First-principles data

| Compound | System | Functional | Remark | Al 2p binding energy relative to the Fermi level, calibrated to one measured line [eV] |
|---|---|---|---|---|
| Al₂O₃ (amorphous) contacted on both sides by TiN(001) | Al atom (bonded to 5 O at 1.94 to 2.08 Å and 1 N at 2.04 Å; 2.3 Å into the amorphous Al2O3 from the electrode's outer plane) in a stack | PBEsol ΔSCF on r2SCAN geometries | atoms' shifts narrowly missed their lab check; one small model of the interface; the stack has a lower, rebuilt form; the oxide's binding energies are probably too high | 75.92 |